Crystal & Space group & System & Method & Remark & Pair interaction energy E_int (negative values indicate attraction) [eV] \\
\hline
Pd₈PtTe₆ & Cm & close pair & optB86b-vdW & doubtful: it includes the strain energy of another functional's geometry & 0.105 \\
Ag₂Cd₄Tl₂S₇Cl & P1 & middle pair & MACE-MPA-0 (machine-learned potential) & - & -0.491 \\
Ti11PbAl4O2 & Pm & close pair & PBEsol & - & -0.141 \\
Ti₄Si₂CdSb₅ & Cm & far pair & r2SCAN & doubtful & -0.033 \\
Na7PbLi8S8 & C2/m & close pair & vdW-DF2 & doubtful: it includes the strain energy of another functional's geometry & -1.118 \\
Mg7AlPt4 & C2 & middle pair & PBEsol & doubtful: the cell, or its vacuum, may be too small for this result & 0.036 \\
Li₆Nb₂PO₆ & P1 & far pair & r²SCAN+rVV10 & doubtful: the reference from which the result counts may be unsound & 0.041 \\
Ta2Mo2SSe6I & Cm & middle pair & LDA & doubtful: it includes the strain energy of another functional's geometry & 0.095 \\
MgGa5AlN2P5 & P1 & middle pair & PBEsol & doubtful & -0.912 \\
La₃Co₃Ni₃As₅P & P2 & far pair & PBEsol & doubtful: the reference from which the result counts may be unsound & 0.143 \\
Cu₁₀In₅B₅As₂S₁₈ & P1 & close pair & r²SCAN+rVV10 & - & -0.086 \\
Ba₄Te₂PS₇ & P1 & close pair & BEEF-vdW & doubtful: it includes the strain energy of another functional's geometry & -3.791 \\
Ga₂Al₅SiP₂Sb₆ & Cm & close pair & LDA & doubtful: it includes the strain energy of another functional's geometry & -0.157 \\
LaPd4Zn7Ga & P1 & middle pair & HSE06 & doubtful: it includes the strain energy of another functional's geometry & 0.017 \\
Ge₂MgSb₇Te₁₄ & Cm & far pair & LDA & doubtful: it includes the strain energy of another functional's geometry & 0.159 \\
La₃NiInSbS₆ & P1 & close pair & PBEsol & not the ground state; doubtful: the reference from which the result counts may be unsound & -2.542 \\
Ru₇SSi₈ & P1 & middle pair & r²SCAN+D3(BJ)-ATM & doubtful: a label or description may not fit the structure that was computed & -0.978 \\
Pd₁₁SiIn₄ & Cm & close pair & r2SCAN & doubtful: the reference from which the result counts may be unsound & -0.859 \\
Sr₃Ca₅LuAs₆ & C2/m & far pair & PBEsol & - & -0.038 \\
Ga₅SnP₂As₂Sb₂ & P1 & close pair & HSE06 & doubtful: it includes the strain energy of another functional's geometry & -0.313 \\
Ta4B7P & Cmmm & close pair & OFR2 & doubtful: it includes the strain energy of another functional's geometry & -0.351 \\
IrPt₁₁Ag₄ & P4/mmm & middle pair & r²SCAN+SOC & doubtful: it includes the strain energy of another functional's geometry & 0.045 \\
Nb₂Mo₁₆C₉ & C2/m & close pair & PET-OMat-S (machine-learned potential) & - & 0.046 \\
Cd₄AlZn₇S₁₂ & P3m1 & far pair & PBEsol & doubtful: the reference from which the result counts may be unsound & -0.021 \\
Nb3W9S16Cl2Te6 & P3 & close pair & r²SCAN+D3(BJ) & doubtful: the cells may differ in a second way, such as a distortion that only some of them made, so their differences needn't come from the stated change & 0.703 \\
AlPd₁₁Sn₄ & Amm2 & close pair & SevenNet-l3i5 (machine-learned potential) & - & 0.226 \\
Mg₅SbZn₃S₉ & P1 & close pair & r2SCAN & - & -1.223 \\
Zr10AlSn5 & C2 & middle pair & HSE06 & doubtful: it includes the strain energy of another functional's geometry & 0.021 \\
Cu10In5B5Se18Br2 & P1 & far pair & PBEsol & - & -0.832 \\
Y11ScPd2Ni2 & P1 & close pair & MACE-MPA-0 (machine-learned potential) & - & -0.132 \\
Ba₇Tl₁₂Zn₂S₁₄ & P1 & far pair & rVV10 & - & -0.629 \\
Ta8CaPd7 & Cm & close pair & r2SCAN & - & -0.351 \\